We ran harmonic transition-state theory on RPBE//rev-vdW-DF2 on the reaction Mo(C6H6)* + O* → Mo* + cyclo[CH(O)CHCHCHCHCH]* on Mo(110) (remark: an adsorbate's ring lies on the surface, and has nearly left its metal; only an estimate, as no saddle converged) and found that its log10 of the forward reaction rate per site in s⁻¹ at unit coverages and 200 °C is -9.5, its log10 of the forward reaction rate per site in s⁻¹ at unit coverages and 300 °C is -5.6 and its log10 of the forward reaction rate per site in s⁻¹ at unit coverages and 400 °C is -2.9.